First-principles data

compound, space group, system, theory, conduction-band effective mass [mₑ]
Ga2Al5Sb7, R3m, -, PBEsol, 0.09
ordered BaI₁.₅Br₀.₅, P3̄m1, -, MN12-SX, 0.41
ordered SnZnSe₀.₅Te₁.₅, P3m1, -, rev-vdW-DF2, 0.47
MgZn3Se2Te2, Cmm2, -, PBEsol+U, 0.12
Na4HgP2, R-3m, +1.5% uniaxial strain along [0001], PBEsol+D3(BJ), 0.21
Sc₃InGa₂Al₄Sb₁₀, C2, -, r2SCAN, 0.39
ordered BeSiP₁.₅Sb₀.₅, C2, -, LDA, 0.26
Al3Ga3S6TeSe2, Cm, -, HSE06, 0.27